Formula, Symmetry, System, Method, Remark, Result
P2S6Ti, "R3, No. 146", "sheet, 2 layers", r2SCAN, -, VBM depth below vacuum 6.6 eV
ScTi4Ir5, P4/mmm, "(110) surface, 6.2 Å film", r2SCAN, -, DOS near EF (about ±0.2 eV) 0.644 states/eV per atom
fergusonite LuNbO4, -, "Mn dopant on a Nb site (MnNb), 1 in 4", r2SCAN, -, M_tot per cell 2 μB; maximum atom-resolved spin moment 1.617 μB
ScSe4Y4, "I4/m, No. 87", "Zr dopant on an Y site (ZrY), 1 in 16", PBEsol, -, ΔE_sub 1.3 eV
F6Mn2Sr, "P-31m, No. 162", -, HSE06, -, net spin moment 1.1 μ_B/atom
Ag5Pt6, "C2/m, No. 12", "(100)-oriented surface, 14.7 Å film", vdW-DF-C09, doubtful: it includes the strain energy of another functional's geometry, specific surface energy 2.3 J/m2
Pt6Se5Te, "R32, No. 155", -, PET-MAD-S 1.6 (machine-learned potential), -, Γ-point frequency of the computational cell's topmost phonon branch 190.8 1/cm
Ba2O6TaY, "I4/m, No. 87", -, r2SCAN, -, cell volume per atom 15 Å³/atom
ordered SnGeSe1.75S1.25, "P1, No. 1", -, HSE12s, doubtful: it includes the strain energy of another functional's geometry, ΔH_mix relative to SnGeSe3 (P21/c) and SnGeS3 (P21/c) 6.755 meV per atom
Cl3FrTl2, "I4/mmm, No. 139", "(100)-oriented surface, 9.4 Å film", HSE06, -, calculated E_gap 4.3 eV
MgNi2Si2, "I4/mmm, No. 139", "(100)-oriented surface, 7.6 Å film", HSE06, doubtful: it includes the strain energy of another functional's geometry, specific surface energy 1.4 J/m2
CrO4Sc, "I4_1/amd, No. 141", -, OFR2, -, DOS near EF (about ±0.4 eV) 0.362 states/eV per atom; degree of spin polarisation around EF 96.67 %; maximum atom-resolved spin moment 0.912 μB